* gaseous SnCl2(C2H4), name: dichloro(ethylene)tin: ωB97M-V without VV10//ωB97X-D3(BJ) net dipole moment 3.95 D
* gaseous IrF(NH2), name: amidofluoroiridium: ωB97M-V without VV10//ωB97X-D3(BJ) (remark: a ground state's spin is unsure) net dipole moment 4.02 D
* gaseous SnF4(PH3): PBE0-D3(BJ) permanent electric dipole moment 6.33 D, HOMO eigenvalue -9.66 eV, theoretical HOMO-LUMO separation 7.24 eV, zero point energy 91.5 kJ/mol, standard-state entropy at 298 K 406 J/(mol K), harmonic vibrational frequency of the most intense IR band 641 cm⁻¹
* gaseous Mo(SiCl3)Cl3: ωB97X-D3(BJ) net dipole moment 1.88 D
* gaseous GeCl3(OMe): PBE0-D3(BJ) permanent electric dipole moment 1.65 D, HOMO eigenvalue -8.97 eV, theoretical HOMO-LUMO separation 7.07 eV, zero point energy 122.4 kJ/mol, standard-state entropy at 298 K 399 J/(mol K), harmonic vibrational frequency of the most intense IR band 1094 cm⁻¹
* gaseous Pt((CH3)3CNH)Cl(CO)2: ωB97X-D3(BJ) net dipole moment 3.52 D
* gaseous Pt(CH2CHCH2)(NH2NH): ωB97X-D3(BJ) net dipole moment 2.65 D
* an isolated pair of neutral O and Au atoms, lowest electronic state found, positive if the Au end is positive: scalar-relativistic r2SCAN electric dipole moment μ(r = 0.5 Å) -2.97 D, electric dipole moment μ(r = 0.6 Å) -2.03 D, electric dipole moment μ(r = 0.7 Å) -2.09 D, electric dipole moment μ(r = 0.8 Å) -2.38 D, electric dipole moment μ(r = 0.9 Å) -2.38 D, electric dipole moment μ(r = 1 Å) -1.92 D
* gaseous Pd(OAc)2, name: bis(acetato)palladium: ωB97M-V without VV10//ωB97X-D3(BJ) net dipole moment 0.17 D
* ruthenium–rhodium neutral-atom pair in isolation, lowest electronic state found, positive when Rh carries the partial positive charge: scalar-relativistic r2SCAN electric dipole moment μ(r = 0.3 Å) -0.04 D, electric dipole moment μ(r = 0.35 Å) -1.00 D, electric dipole moment μ(r = 0.4 Å) -0.42 D, electric dipole moment μ(r = 0.45 Å) -0.55 D, electric dipole moment μ(r = 0.5 Å) -0.90 D, electric dipole moment μ(r = 0.6 Å) 0.29 D
* gaseous V(NtBu)(OtBu)3: PBE0-D3(BJ) permanent electric dipole moment 2.54 D, HOMO eigenvalue -7.13 eV, theoretical HOMO-LUMO separation 6.26 eV, zero point energy 1327.2 kJ/mol, standard-state entropy at 298 K 738 J/(mol K), harmonic vibrational frequency of the most intense IR band 1034 cm⁻¹
* gaseous [AlF3]2, name: aluminium trifluoride dimer: ωB97M-V without VV10//ωB97X-D3(BJ) net dipole moment 0.01 D
* an isolated pair of neutral Ag and In atoms, lowest electronic state found, positive if the In end is positive: scalar-relativistic r2SCAN electric dipole moment μ(r = 0.8 Å) 0.71 D, electric dipole moment μ(r = 0.9 Å) -0.39 D, electric dipole moment μ(r = 1 Å) -0.24 D, electric dipole moment μ(r = 1.1 Å) 0.67 D, electric dipole moment μ(r = 1.2 Å) -0.23 D, electric dipole moment μ(r = 1.3 Å) -0.66 D
* sulfur–osmium neutral-atom pair in isolation, lowest electronic state found, positive when Os carries the partial positive charge: scalar-relativistic r2SCAN electric dipole moment μ(r = 1.3 Å) -0.56 D, electric dipole moment μ(r = 1.4 Å) -0.26 D, electric dipole moment μ(r = 1.5 Å) -0.07 D, electric dipole moment μ(r = 1.6 Å) 0.11 D, electric dipole moment μ(r = 1.8 Å) 1.08 D, electric dipole moment μ(r = 2 Å) 2.48 D
* gaseous Al(CH3C(CH3)O)(CH3)2: ωB97X-D3(BJ) net dipole moment 0.88 D
* gaseous IrFCl2, name: dichlorofluoroiridium: ωB97M-V without VV10//ωB97X-D3(BJ) net dipole moment 1.50 D
* gaseous WHCl3, name: trichlorohydridotungsten: ωB97M-V without VV10//ωB97X-D3(BJ) net dipole moment 0.44 D
* gaseous WF5(NHMe), name: pentafluoro(methylamido)tungsten: ωB97M-V without VV10//ωB97X-D3(BJ) net dipole moment 4.76 D
* gaseous Al(nPr)3: PBE0-D3(BJ) permanent electric dipole moment 0.15 D, HOMO eigenvalue -6.85 eV, theoretical HOMO-LUMO separation 6.48 eV, zero point energy 733.2 kJ/mol, standard-state entropy at 298 K 501 J/(mol K), harmonic vibrational frequency of the most intense IR band 3024 cm⁻¹
* an isolated pair of neutral Se and Hg atoms, lowest electronic state found, positive if the Hg end is positive: scalar-relativistic r2SCAN electric dipole moment μ(r = 0.8 Å) -0.41 D, electric dipole moment μ(r = 0.9 Å) -1.28 D, electric dipole moment μ(r = 1 Å) -0.49 D, electric dipole moment μ(r = 1.1 Å) 0.28 D, electric dipole moment μ(r = 1.2 Å) 0.87 D, electric dipole moment μ(r = 1.3 Å) 1.33 D
* gaseous ZnO, name: zinc monoxide: ωB97M-V without VV10//ωB97X-D3(BJ) (remark: spin-contaminated) net dipole moment 2.64 D
* gaseous ZnHCl: PBE0-D3(BJ) permanent electric dipole moment 1.76 D, HOMO eigenvalue -8.93 eV, theoretical HOMO-LUMO separation 8.27 eV, zero point energy 20.2 kJ/mol, standard-state entropy at 298 K 244 J/(mol K), harmonic vibrational frequency of the most intense IR band 457 cm⁻¹
* gaseous WO(OMe), name: methoxooxotungsten: ωB97M-V without VV10//ωB97X-D3(BJ) net dipole moment 3.75 D
* gaseous Mo(OOH)F5: ωB97X-D3(BJ) net dipole moment 1.56 D
* neon–chromium neutral-atom pair in isolation, lowest electronic state found, positive when Cr carries the partial positive charge: scalar-relativistic r2SCAN electric dipole moment μ(r = 0.9 Å) -2.53 D, electric dipole moment μ(r = 1 Å) -2.53 D, electric dipole moment μ(r = 1.1 Å) -2.31 D, electric dipole moment μ(r = 1.2 Å) -2.05 D, electric dipole moment μ(r = 1.3 Å) -1.90 D, electric dipole moment μ(r = 1.4 Å) -1.89 D
* gaseous CFCOH: PBE0-D3(BJ) molecular dipole 1.94 D, energy of the highest occupied molecular orbital (HOMO) -7.25 eV, theoretical HOMO/LUMO gap, ΔE(H-L) 6.72 eV, zero-point vibration energy 66.4 kJ/mol, Sm° (T = 298 K) 272 J/(mol K)
* gaseous ZrCl4(PH3): PBE0-D3(BJ) permanent electric dipole moment 4.33 D, HOMO eigenvalue -8.54 eV, theoretical HOMO-LUMO separation 6.03 eV, zero point energy 83.2 kJ/mol, standard-state entropy at 298 K 442 J/(mol K), harmonic vibrational frequency of the most intense IR band 404 cm⁻¹
* sulfur–potassium neutral-atom pair in isolation, lowest electronic state found, positive when K carries the partial positive charge: scalar-relativistic r2SCAN electric dipole moment μ(r = 0.15 Å) -0.38 D, electric dipole moment μ(r = 0.2 Å) 0.35 D, electric dipole moment μ(r = 0.25 Å) 1.60 D, electric dipole moment μ(r = 0.3 Å) 2.19 D, electric dipole moment μ(r = 0.35 Å) -2.44 D, electric dipole moment μ(r = 0.4 Å) 3.64 D
* an isolated pair of neutral Nb and La atoms, lowest electronic state found, positive if the La end is positive: scalar-relativistic r2SCAN electric dipole moment μ(r = 0.35 Å) -0.27 D, electric dipole moment μ(r = 0.4 Å) -4.20 D, electric dipole moment μ(r = 0.45 Å) -3.30 D, electric dipole moment μ(r = 0.5 Å) -2.10 D, electric dipole moment μ(r = 0.6 Å) -1.88 D, electric dipole moment μ(r = 0.7 Å) -1.32 D
* gaseous Ta(OH)4: PBE0-D3(BJ) permanent electric dipole moment 0.03 D, HOMO eigenvalue -4.79 eV, theoretical HOMO-LUMO separation 3.50 eV, zero point energy 135.4 kJ/mol, standard-state entropy at 298 K 387 J/(mol K), harmonic vibrational frequency of the most intense IR band 3970 cm⁻¹
* gaseous ZrCl3(SMe): PBE0-D3(BJ) permanent electric dipole moment 2.14 D, HOMO eigenvalue -7.84 eV, theoretical HOMO-LUMO separation 5.32 eV, zero point energy 111.7 kJ/mol, standard-state entropy at 298 K 427 J/(mol K), harmonic vibrational frequency of the most intense IR band 415 cm⁻¹
* gaseous Br2, name: bromine: ωB97M-V without VV10//ωB97X-D3(BJ) net dipole moment 0.00 D, mean static electronic polarizability volume α′ 6.71 Å^3